cubic TiN(100)/tetragonal AgGaSe₂(101) interface; r2SCAN+rVV10 with HSE06 band edges (remark: this method failed a lab check: a barrier's change between two metals on one substrate); electron barrier 0.970 eV; hole barrier 0.419 eV
Pm-3m HoMg(110) on F-43m SiGe(110); r2SCAN+rVV10; shortest distance across 2.74 Å; interface dipole -1.14 eV
Fm-3m Ag(100) on R-3m RbLaSe2(10-14), fit 2; r2SCAN+rVV10 (remark: this method failed a lab check: work of separation); work of separation 0.729 J/m²
Pnma IrSi(101) on P63/mmc V2AlC(0001), fit 2; r2SCAN+rVV10; work of separation 4.73 J/m²; shortest distance across 2.33 Å; contact potential 0.186 eV
anti-PbCl2-type Cs₂S(001)/cubic SrTiO₃(100) interface; r2SCAN+rVV10; work of separation 0.552 J/m²; shortest distance across 2.37 Å; interface dipole -1.65 eV
GaAs–In₀.₁₂₅Ga₀.₈₇₅As₀.₆₂₅P₀.₃₇₅ heterointerface, strained to GaAs (001); HSE06 + SOC; electron barrier from the first layer into the second 0.0616 eV; hole barrier from the first layer into the second 0.120 eV; theoretical first layer's gap 1.30 eV; theoretical second layer's gap 1.49 eV
orthorhombic Au₂O₃(110)/hexagonal Si₃N₄(10-10) stack; r2SCAN+rVV10 with HSE06 band edges; valence offset (film less substrate) -0.101 eV; conduction offset (film less substrate) -3.39 eV
Pm-3m RbHgF3(100) on Fm-3m CaS(100); r2SCAN+rVV10; work of separation 1.40 J/m²; shortest distance across 2.15 Å; interface dipole 0.266 eV